Calculated properties

When Ti<sub>6</sub>GaGe (P-6m2, no. 187) is calculated with r2SCAN meta-GGA, the degree of elongation of the equilibrium particle shape is 1.05, the Wulff shape flatness is 1, the area-averaged γ of the equilibrium crystal shape (ECS) is 2.01 J m-2, the formation energy ΔE<sub>f</sub> for a 5 nm crystallite is -0.143 eV/atom and the sphericity of the Wulff shape is 0.95.
When Ag4Cd3Zn (P4/mmm) is calculated with r2SCAN meta-GGA, the net spin moment is 0.00 μ_B/atom.
When the (100) surface plane of ScMo (Fd-3m, no. 227) is calculated with r2SCAN meta-GGA, the specific surface energy is 1.53 J m-2.
When the (100) surface plane of indium (Fm-3m, no. 225) is calculated with r²SCAN+rVV10, the work function Φ is 4.05 eV. Experiment gives In (I4/mmm) a work function of 4.02 eV.
We ran r2SCAN meta-GGA on the (001) surface plane of CoZn<sub>3</sub> (I4/mmm, no. 139) and found that its work function Φ is 4.08 eV.
We ran r2SCAN meta-GGA on the (0001) surface plane of Zr<sub>3</sub>Ti<sub>2</sub>Ge<sub>3</sub> (P6<sub>3</sub>/mcm, no. 193) and found that its specific surface energy is 1.94 J m-2.
When Cs<sub>2</sub>NbF<sub>6</sub> (P-3m1, no. 164) is calculated with r2SCAN meta-GGA, the K<sub>0</sub> is 26 GPa.
We ran r²SCAN+U on Na<sub>3</sub>Fe<sub>3</sub>TiO<sub>8</sub> (P2/m, no. 10) and found that its volume per atom is 11.3 Å³/atom.